HSE06 on r²SCAN geometries run on amorphous InGaZnO4 cooled from the melt at 270 K/ps, O atom (bonded to 2 In and 1 Zn; to 2 In and 2 Zn without the defect; 3.78 Å from the defect) at an O vacancy holding two H (charge +2; as one H on metal and a hydroxyl; the missing O was bonded to 2 Ga and 1 Zn; nearest metals Ga at 1.8 Å, Zn at 1.9 Å, Ga at 2.4 Å, In at 2.8 Å and Zn at 3.6 Å) (remark: such values missed their lab check; a learned potential made the glass; includes a lasting rearrangement of the glass) finished: ¹⁷O quadrupole coupling C_Q (eQV_zz/h) = 4.87 MHz
r2SCAN meta-GGA run on wurtzite-structure BeO with 41.7% of its cation sites occupied by Mg, cell and ions relaxed to zero stress, one Be28Mg20O48 SQS cell, single ferroelectric domain (remark: not checked against measurements; uncertain, as one strain is very soft) finished: 33 component of the piezoelectric strain tensor d = 17.3 pm/V, 31 component of the piezoelectric strain tensor d = -8.1 pm/V, 15 component of the piezoelectric strain tensor d = -0.5 pm/V
r2SCAN meta-GGA run on Si substituting for Ti at the metastable form of the coincidence interface of C54 TiSi2(001) with N-terminated TiN(111), substituting for Ti 0.7 Å from the interface plane, one antisite atom per 1.38 nm², matched at 7:19 surface cells, rotated by 4.2°, TiN strained by -3.1% and -3.6%, with a the shortest axis and c the longest (remark: not checked against measurements; an idealized interface, with no sites tried inside the TiN; the clean interface may be only metastable) finished: E_seg relative to a substitutional site in bulk TiSi2 (negative if bound) = -2.18 eV
r²SCAN+rVV10 run on Ruddlesden-Popper Sr2TiO4, (001) film at +3% biaxial strain, space group Fmm2, the ideal Ruddlesden-Popper cell's axes a ≤ b (remark: this method missed its lab check; functionals give different space groups; the cell is polar, so this may be a frozen ferroelectric's response; r2SCAN+rVV10 missed a lab check of how strain shifts anatase's soft mode) finished: soft-mode frequency along the a axis = 83 cm-1, b-axis soft-mode frequency = 83 cm-1, frequency of the c-polarised soft phonon = 220 cm-1, relative contribution of the soft mode to the lattice dielectric constant along a = 0.63, fraction of the b-axis ionic permittivity due to the soft mode = 0.63, relative weight of the soft mode in the phonon part of the permittivity (E ∥ c) = 0.31